Relaxed structures from a DFT study of CH2OH adsorbed on Ir(211) precovered with 1.6 (EtCp) per nm²

They can include metastable forms and reference structures, such as a clean host or a free molecule. Learned potentials proposed many of the starting structures, and made any amorphous part.

A slab (C22H30Ir120O), relaxed in rev-vdW-DF2 with the first 60 atoms held:
173
Lattice="13.643 0 0 -2.7286 13.3674 0 0 0 25" pbc="T T F"
Ir 6.822 0 6
Ir -0.273 1.337 6
Ir 6.276 2.674 6
Ir -0.819 4.01 6
Ir 5.73 5.347 6
Ir -1.364 6.684 6
Ir 5.184 8.02 6
Ir -1.91 9.357 6
Ir 4.639 10.694 6
Ir -2.456 12.031 6
Ir 2.183 0.446 6.788
Ir 8.732 1.782 6.788
Ir 1.637 3.119 6.788
Ir 8.186 4.456 6.788
Ir 1.091 5.792 6.788
Ir 7.64 7.129 6.788
Ir 0.546 8.466 6.788
Ir 7.094 9.803 6.788
Ir 0 11.139 6.788
Ir 6.549 12.476 6.788
Ir 11.187 0.891 7.575
Ir 4.093 2.228 7.575
Ir 10.642 3.565 7.575
Ir 3.547 4.901 7.575
Ir 10.096 6.238 7.575
Ir 3.002 7.575 7.575
Ir 9.55 8.912 7.575
Ir 2.456 10.248 7.575
Ir 9.004 11.585 7.575
Ir 1.91 12.922 7.575
Ir 0 0 8.363
Ir 6.549 1.337 8.363
Ir -0.546 2.674 8.363
Ir 6.003 4.01 8.363
Ir -1.091 5.347 8.363
Ir 5.457 6.684 8.363
Ir -1.637 8.02 8.363
Ir 4.912 9.357 8.363
Ir -2.183 10.694 8.363
Ir 4.366 12.031 8.363
Ir 9.004 0.446 9.151
Ir 1.91 1.782 9.151
Ir 8.459 3.119 9.151
Ir 1.364 4.456 9.151
Ir 7.913 5.792 9.151
Ir 0.819 7.129 9.151
Ir 7.367 8.466 9.151
Ir 0.273 9.803 9.151
Ir 6.822 11.139 9.151
Ir -0.273 12.476 9.151
Ir 4.366 0.891 9.938
Ir 10.914 2.228 9.938
Ir 3.82 3.565 9.938
Ir 10.369 4.901 9.938
Ir 3.274 6.238 9.938
Ir 9.823 7.575 9.938
Ir 2.729 8.912 9.938
Ir 9.277 10.248 9.938
Ir 2.183 11.585 9.938
Ir 8.732 12.922 9.938
Ir 6.792 0.004 10.711
Ir 13.345 1.336 10.72
Ir 6.25 2.669 10.718
Ir 12.805 4.008 10.719
Ir 5.703 5.349 10.731
Ir 12.255 6.677 10.727
Ir 5.165 8.012 10.723
Ir 11.705 9.351 10.726
Ir 4.613 10.682 10.726
Ir 11.16 12.024 10.719
Ir 8.702 1.777 11.445
Ir -0.02 11.13 11.445
Ir 2.151 0.445 11.454
Ir 1.604 3.127 11.483
Ir 8.158 4.46 11.454
Ir 1.072 5.78 11.481
Ir 7.622 7.137 11.477
Ir 0.531 8.454 11.454
Ir 7.072 9.787 11.484
Ir 6.516 12.462 11.463
Ir 11.198 0.886 12.248
Ir 4.095 2.246 12.275
Ir 10.644 3.574 12.263
Ir 3.546 4.909 12.286
Ir 10.106 6.23 12.325
Ir 3.013 7.577 12.329
Ir 9.552 8.901 12.286
Ir 2.464 10.247 12.297
Ir 9.014 11.571 12.283
Ir 1.913 12.904 12.277
Ir 6.542 1.339 13.149
Ir 13.076 2.667 13.129
Ir 6.002 4.01 13.128
Ir -1.082 5.349 13.129
Ir 5.467 6.685 13.142
Ir -1.634 8.025 13.132
Ir 4.914 9.353 13.107
Ir -2.18 10.693 13.131
Ir 4.359 12.05 13.094
Ir 10.906 13.357 13.137
Ir 0.218 9.801 13.747
Ir 8.985 0.461 13.774
Ir 1.875 1.742 13.758
Ir 8.414 3.1 13.766
Ir 7.883 5.761 13.761
Ir 0.787 7.149 13.764
Ir 6.784 11.169 13.777
Ir -0.304 12.473 13.768
Ir 1.308 4.438 13.907
Ir 7.314 8.474 13.92
Ir 4.26 0.867 14.486
Ir 10.3 4.855 14.521
Ir 8.634 12.944 14.498
Ir 10.803 2.206 14.571
Ir 3.74 3.499 14.557
Ir 3.192 6.225 14.568
Ir 9.746 7.531 14.561
Ir 2.667 8.933 14.59
Ir 9.208 10.28 14.556
Ir 2.088 11.615 14.602
H 5.679 11.081 15.82
C 1.497 4.453 16.083
C 7.542 8.542 16.101
H 6.628 3.867 16.192
H -0.992 7.631 16.217
C 2.582 3.459 16.372
C 2.136 5.777 16.381
C 8.597 7.515 16.379
C 8.233 9.845 16.401
H 7.66 0.019 16.462
C 10.853 2.827 16.536
H 0.495 4.261 16.489
H 6.538 8.374 16.517
C 1.895 9.406 16.548
C 1.445 10.828 16.545
C 3.344 9.427 16.612
C 9.631 9.603 16.642
H 2.353 2.448 16.715
H 9.243 4.004 16.731
C 3.824 4.132 16.677
O 10.208 4.169 16.672
C 3.539 5.587 16.654
H 8.337 6.513 16.726
C 9.864 8.143 16.678
C 3.77 10.814 16.679
C 2.614 11.66 16.718
H 1.546 6.614 16.753
H 7.708 10.71 16.801
H 0.436 11.125 16.831
C 5.169 11.256 16.817
H 11.886 2.991 16.876
H 1.27 8.62 16.966
H 3.975 8.617 16.98
H 10.303 10.31 17.133
H 2.623 12.686 17.082
H 10.33 2.134 17.214
C 6.323 4.11 17.223
H 4.169 6.3 17.19
C -1.288 7.971 17.223
H -1.194 9.069 17.239
C 5.372 12.712 17.215
H 6.342 5.207 17.326
H 6.445 12.948 17.271
H 4.937 2.452 17.375
C 4.932 3.546 17.515
H 10.857 6.429 17.474
C 10.931 7.525 17.543
H 5.685 10.566 17.509
H 7.06 3.69 17.928
H -0.584 7.557 17.963
H 4.917 12.931 18.195
H 4.679 3.731 18.579
H 10.694 7.795 18.592

A slab (C22H30Ir120O), relaxed in rev-vdW-DF2 with the first 60 atoms held:
173
Lattice="13.643 0 0 -2.7286 13.3674 0 0 0 25" pbc="T T F"
Ir 6.822 0 6
Ir -0.273 1.337 6
Ir 6.276 2.674 6
Ir -0.819 4.01 6
Ir 5.73 5.347 6
Ir -1.364 6.684 6
Ir 5.184 8.02 6
Ir -1.91 9.357 6
Ir 4.639 10.694 6
Ir -2.456 12.031 6
Ir 2.183 0.446 6.788
Ir 8.732 1.782 6.788
Ir 1.637 3.119 6.788
Ir 8.186 4.456 6.788
Ir 1.091 5.792 6.788
Ir 7.64 7.129 6.788
Ir 0.546 8.466 6.788
Ir 7.094 9.803 6.788
Ir 0 11.139 6.788
Ir 6.549 12.476 6.788
Ir 11.187 0.891 7.575
Ir 4.093 2.228 7.575
Ir 10.642 3.565 7.575
Ir 3.547 4.901 7.575
Ir 10.096 6.238 7.575
Ir 3.002 7.575 7.575
Ir 9.55 8.912 7.575
Ir 2.456 10.248 7.575
Ir 9.004 11.585 7.575
Ir 1.91 12.922 7.575
Ir 0 0 8.363
Ir 6.549 1.337 8.363
Ir -0.546 2.674 8.363
Ir 6.003 4.01 8.363
Ir -1.091 5.347 8.363
Ir 5.457 6.684 8.363
Ir -1.637 8.02 8.363
Ir 4.912 9.357 8.363
Ir -2.183 10.694 8.363
Ir 4.366 12.031 8.363
Ir 9.004 0.446 9.151
Ir 1.91 1.782 9.151
Ir 8.459 3.119 9.151
Ir 1.364 4.456 9.151
Ir 7.913 5.792 9.151
Ir 0.819 7.129 9.151
Ir 7.367 8.466 9.151
Ir 0.273 9.803 9.151
Ir 6.822 11.139 9.151
Ir -0.273 12.476 9.151
Ir 4.366 0.891 9.938
Ir 10.914 2.228 9.938
Ir 3.82 3.565 9.938
Ir 10.369 4.901 9.938
Ir 3.274 6.238 9.938
Ir 9.823 7.575 9.938
Ir 2.729 8.912 9.938
Ir 9.277 10.248 9.938
Ir 2.183 11.585 9.938
Ir 8.732 12.922 9.938
Ir 6.792 0.002 10.712
Ir 13.344 1.338 10.718
Ir 6.25 2.668 10.717
Ir 12.801 4.009 10.72
Ir 5.704 5.349 10.731
Ir 12.257 6.673 10.724
Ir 5.164 8.012 10.723
Ir 11.706 9.352 10.723
Ir 4.613 10.683 10.728
Ir 11.161 12.021 10.718
Ir 8.16 4.457 11.45
Ir -0.018 11.13 11.446
Ir 2.147 0.444 11.455
Ir 8.697 1.776 11.451
Ir 1.609 3.126 11.478
Ir 1.071 5.782 11.479
Ir 7.619 7.138 11.478
Ir 0.531 8.454 11.452
Ir 7.07 9.787 11.486
Ir 6.519 12.46 11.46
Ir 11.192 0.884 12.259
Ir 4.097 2.245 12.274
Ir 10.649 3.542 12.292
Ir 3.549 4.91 12.287
Ir 10.105 6.251 12.28
Ir 3.013 7.577 12.33
Ir 9.548 8.912 12.285
Ir 2.465 10.246 12.298
Ir 9.023 11.564 12.289
Ir 1.912 12.903 12.279
Ir -0.543 2.672 13.124
Ir 6.003 4.007 13.126
Ir 12.549 5.351 13.142
Ir 5.465 6.686 13.14
Ir -1.638 8.023 13.128
Ir 4.916 9.352 13.108
Ir -2.177 10.695 13.133
Ir 4.36 12.046 13.1
Ir 10.901 13.353 13.122
Ir 6.542 1.34 13.153
Ir 0.216 9.8 13.746
Ir 8.963 0.453 13.773
Ir 1.879 1.742 13.757
Ir 8.424 3.111 13.776
Ir 7.891 5.752 13.756
Ir 0.782 7.149 13.762
Ir 6.795 11.175 13.781
Ir -0.303 12.474 13.769
Ir 1.307 4.434 13.896
Ir 7.316 8.465 13.919
Ir 4.262 0.867 14.489
Ir 10.847 2.244 14.523
Ir 10.274 4.855 14.499
Ir 8.621 12.952 14.549
Ir 3.737 3.5 14.556
Ir 3.186 6.224 14.567
Ir 9.748 7.509 14.556
Ir 2.663 8.93 14.59
Ir 9.214 10.261 14.56
Ir 2.085 11.611 14.603
H 5.669 11.09 15.866
C 1.481 4.444 16.074
C 7.536 8.523 16.098
H 6.616 3.948 16.206
H -1.002 7.636 16.218
C 2.572 3.457 16.368
C 2.111 5.771 16.374
C 8.58 7.485 16.371
C 8.239 9.819 16.401
H 7.68 0.01 16.515
C 11.743 0.268 16.455
H 0.476 4.244 16.467
H 6.53 8.362 16.511
C 1.873 9.394 16.542
C 1.424 10.817 16.538
H 12.82 0.45 16.579
C 3.32 9.414 16.621
C 9.635 9.562 16.643
O 11.123 1.602 16.676
H 2.348 2.445 16.709
C 3.807 4.138 16.68
C 3.513 5.59 16.657
H 8.314 6.478 16.699
H 1.515 6.606 16.738
C 9.853 8.098 16.674
C 3.747 10.799 16.696
C 2.592 11.647 16.724
H 7.716 10.684 16.805
H 0.413 11.114 16.815
H 10.187 1.455 16.924
C 5.145 11.239 16.857
H 1.242 8.608 16.953
H 3.948 8.602 16.993
H 10.314 10.259 17.137
H 2.597 12.672 17.09
C 6.3 4.158 17.239
H 4.136 6.305 17.198
C -1.304 7.918 17.24
H 8.651 12.952 17.243
H -1.215 9.013 17.321
C 5.325 12.688 17.291
H 4.947 2.469 17.361
H 6.296 5.253 17.369
H 10.846 6.357 17.398
H 6.394 12.899 17.445
C 4.921 3.561 17.516
C 10.914 7.451 17.524
H 5.654 10.541 17.545
H 7.053 3.741 17.926
H -0.604 7.465 17.959
H 4.8 12.899 18.236
H 4.656 3.726 18.58
H 10.663 7.664 18.584
